| Compound | Space group | System | Functional | Result |
|---|---|---|---|---|
| GeSi₇ | Amm2 | under 4.5 GPa | GFN1-xTB (tight binding) | minimum optical phonon frequency ω_min at the Γ point (imaginary modes negative) 68.01 cm^-1 |
| PbZrO₂I₂ | P4mm | - | SevenNet-0+D3(BJ) (machine-learned potential) | B_0 42 GPa |
| MoN | P6₃/mmc | - | PBEsol | density of electronic states g(E) within roughly 0.2 eV on either side of the Fermi level 0.369 states/eV per atom |
| Cs₂FBr | R3̄m | - | PBE | mean atomic volume 38.1 A^3/atom |